DFT results

HSE predicts that Er on Ge's site in rutile GeO2 has a nearest-neighbour distance d$_{NN}$ of Er (neighbour: O), charge 0 of 2.04 angstrom, a distance of the Er atom from the lattice site, charge 0 of 0.31 angstrom, a nearest-neighbour distance d$_{NN}$ of Er (neighbour: O), charge -1 of 2.11 angstrom and a distance of the Er atom from the lattice site, charge -1 of 0.02 angstrom.